B1 SrSe by evGW0 from r²SCAN -> least direct gap by evGW0 4.82 eV [experiment: smallest direct gap = 4.47 eV (NaCl structure, 2 K, at X)]
LuFe10Si2 (C2/m) by r²SCAN -> mean surface energy of the equilibrium shape 2.15 J/m², share of the equilibrium shape on its main form of face 24 %, flatness of the equilibrium shape 1, elongation of the equilibrium shape 1.036, sphericity of the equilibrium shape 0.96, formation energy of a 5 nm particle 0.020 eV per atom
Sr2Pd10H (Cmm2) by r²SCAN -> formation energy -0.37 eV/atom
GdAl3 (Pm-3m) by r²SCAN -> formation energy -0.42 eV/atom
BaGa2As2 (P2/m) by r²SCAN -> shear modulus 37 GPa, Young's modulus 89 GPa
Sn2NbAsP6O24 (R3), (01-12) surface by r²SCAN (remark: perhaps lowered by a distortion) -> surface energy 1.59 J/m2
V6GeSi (Pm-3), (211)-oriented surface by r²SCAN -> work function 4.04 eV
As2Te2Se (R-3m) by r²SCAN+rVV10 -> exfoliation energy 20.5 meV/Å², depth of a free layer's highest filled level below the vacuum's 5.036 eV, net moment of a free layer 0 μB per nm², computed excess of a free layer's least direct gap over its band gap 0.06 eV, computed excess of a free layer's band gap over the crystal's 0.37 eV
ilmenite-type ZnGeO3 (R-3) by r²SCAN+rVV10 -> volume 9.8 Å³/atom
CuV2O6 (P-1) by HSE -> formation energy -2.03 eV/atom
SrAg4In8 (I4/mmm) by r²SCAN -> formation energy -0.17 eV/atom
Bi3AuSe2 (Cmmm), (010) surface by r²SCAN+rVV10 -> surface energy 0.23 J/m2